Simulation summary

HSE06 ΔSCF on r2SCAN+rVV10 geometries run on β-Si₃N₄ (0001) with surface densities of 6.0 nm⁻² for NH₂ and 6.0 nm⁻² for NH, C atom (in C4H14HfN3; bonded to 3 H and N; one of 4 alike) of the adsorbed product of the step N-Hf(NMe2)3* + NH3 → N-Hf(NH2)(NMe2)2* + HNMe2 (earlier: Hf(NMe2)4 binds at N-H and loses NMe2 as HNMe2), 0.67 nm⁻² coverage (remark: not checked against measurements; the product may have lower forms) finished: core-level shift of C 1s, referenced to C bonded to 3 H and N in isolated Hf(NMe2)4, mean of 8 such atoms = -1.75 eV
r2SCAN ΔSCF on HSE06 geometries run on SiO₂ on (11̄00) 4H-SiC, added C atom (bonded to 3 C at 1.55 to 1.57 Å; 2.3 Å into the 4H-SiC from the interface) at C on Si's site (charge -1; spin moment 1 μB; 2.3 Å into the 4H-SiC from the interface) in a stack (remark: atoms' shifts narrowly missed their lab check; one small model of the interface; the mean of any spin-split line; includes a move of the unpaired electrons, which photoemission may not show) finished: C 1s XPS chemical shift from the mean binding energy in the defect-free 4H-SiC interior = 1.47 eV
PBEsol ΔSCF on r2SCAN+rVV10 geometries run on (2×2) adatom and rest-atom reconstruction of bare Si(111), C atom (bonded to H and 2 C) of intact adsorbed acetylacetone (enol), 0.65 nm⁻² coverage (remark: not checked against measurements; the real surface's full reconstruction is left out; at best metastable, as a reacted form is lower) finished: C 1s core-level shift (CLS) referenced to the C with H and 2 C as bonded neighbors in an isolated Hacac molecule = -1.24 eV
r2SCAN ΔSCF on r2SCAN+rVV10 geometries run on pristine Cu(111), C atom (bonded to 3 H and O; C-O 1.40 Å) of intact adsorbed Al(OMe)3, 1.14 nm⁻² coverage (remark: not checked against measurements) finished: core-level C 1s binding-energy shift (relative to C bonded to 3 H and O in gaseous Al(OMe)3, after adding the adsorbate-free surface's work function) = -1.60 eV, initial-state part of the C 1s shift (relative to C bonded to 3 H and O in gaseous Al(OMe)3, after adding the adsorbate-free surface's work function) = 0.32 eV, final-state (screening) part of the C 1s shift (relative to C bonded to 3 H and O in gaseous Al(OMe)3, after adding the adsorbate-free surface's work function) = -1.92 eV
r2SCAN ΔSCF on r2SCAN+rVV10 geometries run on clean Cu₂O(111) surface, C atom (bonded to H and 2 C; one of 5 alike) of intact adsorbed aniline, 0.81 nm⁻² coverage (remark: not checked against measurements; another termination may be more stable; the surface is metastable, as it has a lower form; includes a rearrangement of the slab; less sure, as electrons probably drifted into a level that the hole pulls down) finished: C 1s BE shift vs. C bound to H and 2 C in aniline vapor, averaged over 5 such atoms = -0.06 eV, final-state (screening) part of the C 1s shift (relative to C bonded to H and 2 C in gaseous aniline, a mean over 5 such atoms) = -1.59 eV
HSE06 ΔSCF on r2SCAN+rVV10 geometries run on α-Al₂O₃ (0001) (hydroxylated, bridging OH: 15.3 nm⁻²), C atom (in C4H13AlNO; bonded to 2 H, N and C) of the adsorbed product of the step O-AlH2(NEtMe2)* + H2O → O-AlH(OH)(NEtMe2)* + H2 (earlier: AlH3(NEtMe2) binds at O-H and loses H as H2), 0.73 nm⁻² coverage (remark: not checked against measurements; the product may have lower forms) finished: core-level C 1s binding-energy shift (relative to C bonded to 2 H, N and C in gaseous AlH3(NEtMe2)) = -2.02 eV
HSE06 ΔSCF on r2SCAN+rVV10 geometries run on hydroxylated monoclinic HfO₂(1̄11) surface (2.3 terminal OH/nm², 2.3 bridging OH/nm²), C atom (in C3H7AlO; bonded to 3 H and C; one of 2 alike) of the adsorbed product of the step O-H* + O-AlMe(OiPr)* → (O)2Al(OiPr)* + CH4 (earlier: AlMe2(OiPr) monomer binds at O-H and loses Me as CH4), 0.76 nm⁻² coverage (remark: not checked against measurements; the product may have lower forms) finished: C 1s XPS chemical shift vs. C bonded to 3 H and one C in gaseous Me2Al(OiPr) = -0.49 eV
HSE06 ΔSCF on r2SCAN+rVV10 geometries run on adsorbate-free (100) surface of Si₀.₅Ge₀.₅ with p(2×2)-ordered tilted dimers, C atom (in C8H13Pt; bonded to 3 H and Pt; C-Pt 2.01 Å) of reacted Pt(MeCp)Me3 (split into C8H13Pt (on Ge and Si) and CH3 (on Si)), 0.82 nm⁻² coverage (remark: not checked against measurements; one random arrangement of the alloy; other products may be lower; less sure, as electrons probably drifted into a level that the hole pulls down) finished: core-level C 1s binding-energy shift (relative to C bonded to 3 H and Pt in gaseous Pt(MeCp)Me3) = 0.21 eV
r2SCAN ΔSCF on r2SCAN+rVV10 geometries run on SiO₂(101) (α-cristobalite, single SiOH: 4.9 nm⁻²), C atom (in C2H4Al; bonded to 2 H, C and Al; one of 2 alike) of the adsorbed product of the step O-AlEt2* → O-Al(CH2CH2)* + C2H6 (earlier: AlEt3 monomer binds at O-H and loses Et as C2H6), 0.61 nm⁻² coverage (remark: not checked against measurements; the product may have lower forms) finished: ΔEB(C 1s) with C bonded to 2 H, C and Al in gas-phase AlEt3 as zero = -0.97 eV, C 1s core-level shift, initial-state term, relative to C with 2 H, C and Al neighbors in gaseous Al(C2H5)3 = -0.17 eV, final-state relaxation contribution to the C 1s XPS shift relative to C bonded to 2 H, C and Al in the gas-phase AlEt3 molecule = -0.80 eV
PBEsol ΔSCF on r2SCAN+rVV10 geometries run on bare monoclinic ZrO2(-111), C atom (bonded to H, 2 C and Mg; one of 3 alike) of intact adsorbed MgCp2, coverage 0.75 per nm² (remark: not checked against measurements; partly dissociated, with a bond stretched by over 18%) finished: C 1s binding energy shift relative to C bonded to H, 2 C and Mg in gas-phase MgCp2 = -0.83 eV
r2SCAN ΔSCF on r2SCAN+rVV10 geometries run on pristine Co(0001), C atom (bonded to 3 H and C) of intact adsorbed Pt(MeCp)Me3, 1.19 nm⁻² coverage (remark: not checked against measurements; at best metastable, as a reacted form is lower) finished: core-level C 1s binding-energy shift (relative to C bonded to 3 H and C in gaseous Pt(MeCp)Me3, after adding the adsorbate-free surface's work function) = -0.62 eV, initial-state part of the C 1s shift (relative to C bonded to 3 H and C in gaseous Pt(MeCp)Me3, after adding the adsorbate-free surface's work function) = 1.26 eV, final-state (screening) part of the C 1s shift (relative to C bonded to 3 H and C in gaseous Pt(MeCp)Me3, after adding the adsorbate-free surface's work function) = -1.88 eV
r2SCAN ΔSCF run on h-BN, C_N-Mg_B associate, at the measured lattice, charge 0, atom: C with 2 B at 1.47 Å and 1 Mg at 2.11 Å, part of the defect (remark: such values missed their lab check; less sure, as charge may have moved towards the hole) finished: C 1s BE shift referenced to the carbon-on-nitrogen defect with charge -1 = 3.57 eV, final-state screening term in ΔEB(C 1s) relative to C_N(q = -1) = -1.20 eV
RPBE ΔSCF on r2SCAN+rVV10 geometries run on pristine Ru(0001), C atom (bonded to 4 C; C-C 1.52 to 1.54 Å) of intact adsorbed 2,2,6,6-tetramethyl-3,5-heptanedione (enol), 0.63 nm⁻² coverage (remark: not checked against measurements) finished: core-level C 1s binding-energy shift (relative to C bonded to 4 C in gaseous Hthd, 1.51, 1.53, 1.54 and 1.54 Å from its heavy neighbours, after adding the adsorbate-free surface's work function) = -0.79 eV
RPBE ΔSCF on r2SCAN+rVV10 geometries run on clean RuAl(110) surface, C atom (bonded to 2 H and C, and to Ru of the surface) of intact adsorbed (2,4-dimethylpentadienyl)(ethylcyclopentadienyl)ruthenium, 1.00 nm⁻² coverage (remark: not checked against measurements; partly dissociated, with a bond stretched by over 18%) finished: core-level C 1s binding-energy shift (relative to C bonded to 2 H, C and Ru in gaseous Ru(EtCp)(dmpd), after adding the adsorbate-free surface's work function) = -0.53 eV
r2SCAN ΔSCF on r2SCAN+rVV10 geometries run on amorphous InGaZnO₄ with 6.9 OH groups/nm², C atom (bonded to 2 H, N and C; C-N 1.45 Å, C-C 1.53 Å; one of 2 alike) of intact adsorbed SiH2(NEt2)2, 0.43 nm⁻² coverage (remark: not checked against measurements; one small patch, and a learned potential made the glass; the surface is metastable, as it has a lower form; at best metastable, as a reacted form is lower; a bond of the surface opens) finished: ΔEB(C 1s) relative to gas-phase bis(diethylamino)silane (C bonded to 2 H, N and C) = -0.95 eV, initial-state part of the C 1s shift (relative to C bonded to 2 H, N and C in gaseous SiH2(NEt2)2) = -0.18 eV, final-state (screening) part of the C 1s shift (relative to C bonded to 2 H, N and C in gaseous SiH2(NEt2)2) = -0.77 eV
PBEsol ΔSCF on r2SCAN geometries run on 4H-SiC, Ga_Si-V_C associate, 4H polytype, charge -1, on the C site with 4 Si at 1.89 Å and the Si site with 4 C at 1.89 to 1.90 Å, atom: C with 3 Si at 1.85 to 1.89 Å and 1 Ga at 2.08 Å, 2.1 Å from the defect (remark: such values missed their lab check) finished: ΔEB(C 1s) relative to the same site in the perfect lattice = -0.62 eV, C 1s BE shift referenced to the mean over C sites in the pristine host = -0.59 eV
r2SCAN ΔSCF on r2SCAN+rVV10 geometries run on pristine Ir(111), C atom (in C4H12N2Ti; bonded to 3 H and N; one of 4 alike) of the adsorbed product of the step Ti(NMe2)3* → Ti(NMe2)2* + NMe2* (earlier: Ti(NMe2)4 dissociates at its bond to NMe2), 0.98 nm⁻² coverage (remark: not checked against measurements; the product may have lower forms) finished: core-level C 1s binding-energy shift (relative to C bonded to 3 H and N in gaseous Ti(NMe2)4, a mean over 8 such atoms, after adding the adsorbate-free surface's work function) = 0.04 eV, initial-state part of the C 1s shift (relative to C bonded to 3 H and N in gaseous Ti(NMe2)4, a mean over 8 such atoms, after adding the adsorbate-free surface's work function) = 2.14 eV, final-state (screening) part of the C 1s shift (relative to C bonded to 3 H and N in gaseous Ti(NMe2)4, a mean over 8 such atoms, after adding the adsorbate-free surface's work function) = -2.10 eV
PBEsol ΔSCF on r2SCAN+rVV10 geometries run on pristine W(110), C atom (bonded to 3 H and N; one of 6 alike) of intact adsorbed ZrCp(NMe2)3, 0.88 nm⁻² coverage (remark: not checked against measurements; partly dissociated, with a bond stretched by over 18%) finished: C 1s XPS chemical shift vs. C bonded to 3 H and N in gas-phase CpZr[N(CH3)2]3 (adsorbate-free surface work function added) = -0.40 eV
r2SCAN ΔSCF on r2SCAN+rVV10 geometries run on clean GaN(101̄0) surface, C atom (bonded to 2 H, C and Al, and to Ga of the surface) of intact adsorbed AlEt3, 1.01 nm⁻² coverage (remark: not checked against measurements; at best metastable, as a reacted form is lower) finished: ΔEB(C 1s) with C bonded to 2 H, C and Al in gas-phase AlEt3 as zero = 0.00 eV, C 1s core-level shift, initial-state term, relative to C with 2 H, C and Al neighbors in gaseous Al(C2H5)3 = 1.78 eV, final-state relaxation contribution to the C 1s XPS shift relative to C bonded to 2 H, C and Al in the gas-phase AlEt3 molecule = -1.78 eV
RPBE ΔSCF on r2SCAN+rVV10 geometries run on pristine Al(111), C atom (bonded to 3 H and N; one of 6 alike) of intact adsorbed HfCp(NMe2)3, 0.91 nm⁻² coverage (remark: not checked against measurements; the hole is probably overscreened in this small cell; a charge-transfer final state, so the main line may lie higher) finished: ΔBE(C 1s) vs. C bonded to 3 H and N in HfCp(NMe2)3(g) (adsorbate-free surface work function added) = 0.27 eV
r2SCAN ΔSCF on r2SCAN+rVV10 geometries run on bare Rh(111), C atom (in C4CrO4; bonded to O and Cr, and to Rh of the surface; C-O 1.21 Å, C-Cr 1.90 Å, C-surface Rh 2.10 Å) of reacted Cr(CO)6 (split into C4CrO4 (on Rh) and 2 × CO (on Rh)), coverage 1.01 per nm² (remark: not checked against measurements; other products may be lower) finished: C 1s BE shift (adsorbate-free surface WF added, ref. C bound to O and Cr in Cr(CO)₆ gas) = -3.23 eV, initial-state part of the C 1s shift (relative to C bonded to O and Cr in gaseous Cr(CO)6, after adding the adsorbate-free surface's work function) = -0.03 eV, final-state (screening) part of the C 1s shift (relative to C bonded to O and Cr in gaseous Cr(CO)6, after adding the adsorbate-free surface's work function) = -3.20 eV
r2SCAN ΔSCF on r2SCAN+rVV10 geometries run on bare (010) β-Ga₂O₃, C atom (in C2H5Zn; bonded to 2 H, C and Zn) of reacted ZnEt2 (split into C2H5Zn (on Ga and O) and C2H5 (on Ga)), 0.73 nm⁻² coverage (remark: not checked against measurements; the surface is metastable, as it has a lower form; other products may be lower) finished: C 1s chemical shift relative to C bonded to 2 H, C and Zn in gas-phase Zn(C2H5)2 = 1.26 eV, C 1s core-level binding energy shift, initial-state term, relative to C bonded to 2 H, C and Zn in diethylzinc vapor = 2.70 eV, final-state (screening) part of the C 1s shift (relative to C bonded to 2 H, C and Zn in gaseous ZnEt2) = -1.44 eV
PBEsol ΔSCF on r2SCAN+rVV10 geometries run on bare Mo(110), C atom (bonded to H and 2 C, and to Mo of the surface; C-C 1.44 to 1.47 Å, C-surface Mo 2.17 Å; one of 3 alike) of intact adsorbed NiCp2, coverage 0.89 per nm² (remark: not checked against measurements; partly dissociated, with a bond stretched by over 18%; at best metastable, as a reacted form is lower) finished: work-function-corrected C 1s binding energy shift vs. C with 4 bonded H neighbours in CH₄ vapour (Φ of the adsorbate-free surface added) = -2.06 eV
HSE06 ΔSCF on r2SCAN+rVV10 geometries run on hydroxyl-terminated wurtzite ZnO(0001) with bridging OH at a surface density of 5.6 nm⁻², C atom (in C2H5; bonded to 3 H and C) of reacted GaEt3 (split into C4H10Ga (on O) and C2H5 (on Zn)), 0.92 nm⁻² coverage (remark: not checked against measurements; the slab has an unscreened polarization field; other products may be lower) finished: C 1s core-level shift with respect to C bound to 3 H and one C in gas-phase triethylgallium = -2.81 eV